Calculations on K2NaOsO6 (space group Fm-3m) with r2SCAN yield a maximum on-site magnetic moment of 0.17 Bohr magnetons, a saturation magnetization of 0.08 T, an absolute DOS spin polarization at EF of 100 % and an energy of the lowest non-ferromagnetic order relative to the ferromagnetic state of 4 meV per magnetic atom. With PBE, we obtain for MgOsSi (space group #129) a V/N of 17.1 Å^3/atom. With PBE, we obtain for Pu2RuHg (space group #123) a maximum on-site magnetic moment of 5.44 Bohr magnetons, a saturation magnetization of 0.57 T, an absolute DOS spin polarization at EF of 44 % and an energy of the lowest non-ferromagnetic order relative to the ferromagnetic state of -15 meV per magnetic atom. With PBE, we obtain for LuAsO3 (space group #148) a D_calc of 5.20 g/cm3 and a crystal binding energy relative to isolated atoms of 5.60 eV atom⁻¹. Calculations on CsSc(SH)4 (space group #82) with G₀W₀@r2SCAN, before the exciton yield a calculated QP gap Eg (G₀W₀, no e–h interaction) of 5.87 eV. With PBEsol, we obtain for LiEuOSe (space group #129) an energy to promote an f electron to empty band states (Hubbard-I limit) of 8.1 eV. With r2SCAN, we obtain for γ-CsPbI3 (space group #62) a D_calc of 5.14 g/cm3, a formation energy with respect to competing phases of -19 meV/atom and a crystal binding energy relative to isolated atoms of 2.66 eV atom⁻¹. Calculations on YFePt2 (space group #194) with r2SCAN yield a V/N of 18.6 Å^3/atom. With diffusion Monte Carlo on cohesion (with LDA's fixed nodes, against r2SCAN), we obtain for YBO2Se (space group Cmc21) a diffusion Monte Carlo correction to the cohesive energy of 0.04 eV atom⁻¹. Calculations on YNiAlB (space group #63) with r2SCAN yield a shear modulus G of 76 GPa and an E-modulus of 193 GPa. With PBE, we obtain for double perovskite Ba2LuTaO6 a D_calc of 8.01 g/cm3, a formation energy with respect to competing phases of -64 meV/atom and a crystal binding energy relative to isolated atoms of 6.65 eV atom⁻¹. With r2SCAN, we obtain for HfTa4C5 (space group #194) a D_calc of 13.94 g/cm3, a formation energy with respect to competing phases of 25 meV/atom, a crystal binding energy relative to isolated atoms of 8.39 eV atom⁻¹ and a density of states at the Fermi energy of 0.22 per eV per atom. Calculations on B33 ZrAl with PBEsol yield a D_calc of 5.11 g/cm3 and a density of states at the Fermi energy of 0.66 per eV per atom. In the lab, ZrAl (Cmcm) shows a density of 5.022 g/cm³ (X-ray density). Calculations on VP2O7 (space group #24) with r2SCAN+U yield a ΔEf of -2.43 eV atom⁻¹. Calculations on La2CrTcO8 (space group #2) (transition: Néel) with r2SCAN linear response yield a θCW (linear response) of -144 K, an energy width of the spin-wave dispersion from a linear-response (LR) calculation of 26 meV and a magnon velocity from linear response of 15.5 km/s. Calculations on CrPSe3 (space group C2/m) with r2SCAN+rVV10 yield a maximum on-site magnetic moment of 3.10 Bohr magnetons, a saturation magnetization of 0.34 T, an absolute DOS spin polarization at EF of 39 % and an energy of the lowest non-ferromagnetic order relative to the ferromagnetic state of 6 meV per magnetic atom. With r2SCAN, we obtain for Sr2FeRuO6 (space group I4/m) a ΔEf of -2.22 eV atom⁻¹. With PBE, we obtain for TiS2 (space group #164) a D_calc of 2.79 g/cm3, a formation energy with respect to competing phases of -25 meV/atom, a crystal binding energy relative to isolated atoms of 5.10 eV atom⁻¹ and a density of states at the Fermi energy of 0.07 per eV per atom. Measurements on it find a density of 3.22 g/cm³ (hexagonal) and a cohesive energy of 326.2 kcal/mol (CdI2 type). Calculations on CaCdS2 (space group #156) with r2SCAN yield a D_calc of 3.64 g/cm3, a formation energy with respect to competing phases of 106 meV/atom and a crystal binding energy relative to isolated atoms of 3.79 eV atom⁻¹. With r2SCAN, we obtain for Sr4Ta2O9 (space group #15) a D_calc of 6.58 g/cm3, a formation energy with respect to competing phases of 7 meV/atom and a crystal binding energy relative to isolated atoms of 6.51 eV atom⁻¹. With PBE, we obtain for Y3NiAl3Si2 (space group #189) a net magnetization of 0.00 μ_B/atom. Calculations on thortveitite-type Mn2P2O7 (space group C2/m) with HSE06 yield a calculated bandgap of 5.09 eV. With HSE06, we obtain for Na2PtS2 (space group #71) a calculated Eg (direct) of 2.66 eV. Calculations on Hf2Ir2Au (space group #127) with PBE yield a net magnetization of 0.00 μ_B/atom.